DFT results

r2SCAN+U gives CuFe2PtO4 (R-3m) a magnetic moment of 0.00 μB/atom.
r²SCAN gives Sc9Ti4N14 (P-1) a magnetic moment of 0.00 μB/atom.